{"compound": "SnLi", "space_group": "I4/mmm", "method": "r²SCAN", "volumetric mass density [g cm⁻³]": 5.15, "cohesive energy [eV atom⁻¹]": 2.72, "density of states at the Fermi level [per eV per atom]": 0.357}
{"compound": "Hg₂BO₃", "space_group": "P-1", "method": "HSE", "calculated minimum direct energy gap [eV]": 3.51}
{"compound": "HfCa₂Te₄", "space_group": "Cmmm", "method": "r²SCAN", "cell volume per atom [Å^3/atom]": 34.8}
{"compound": "Mg₂CaGe₂", "space_group": "I4/mmm", "method": "r²SCAN", "maximum zone-center phonon frequency without the nonanalytic correction [1/cm]": 297, "minimum optical vibrational frequency [1/cm]": 90, "in-phase vibration frequency of Ca and its periodic replicas [1/cm]": 121}
{"compound": "Ir₃ThP", "space_group": "I4mm", "method": "GGA-PBEsol", "cell volume per atom [Å^3/atom]": 17.0}
{"compound": "WPt", "space_group": "P4/mmm", "method": "r²SCAN", "ΔHf [eV atom⁻¹]": -0.16}
{"compound": "MnBaAsF", "space_group": "P4/nmm", "method": "r²SCAN+rVV10", "magnetic moment per atom [μ_B/atom]": 0.00}
{"compound": "BiRhK", "space_group": "P4/nmm", "method": "r²SCAN", "magnetic moment per atom [μ_B/atom]": 0.00}
{"compound": "La2TeI2", "space_group": "R-3m", "method": "r²SCAN, for the best-conducting or the mean polarisation", "remark": "above a zero of ε1 at 1.49 eV that is too damped to count", "lowest plasmon energy for the electric field along the most conductive direction or averaged over directions [eV]": 10.55}
{"compound": "BiCa", "space_group": "P6₃/mmc", "system": "no spin", "method": "r²SCAN", "cell volume per atom [Å^3/atom]": 34.3}
{"compound": "Ti₂HfSe₆", "space_group": "R-3", "method": "r²SCAN+D4", "magnetic moment per atom [μ_B/atom]": 0.00}
{"compound": "MgNaK₂P", "space_group": "P4/nmm", "method": "r²SCAN+rVV10", "calculated E_gap [eV]": 0.00}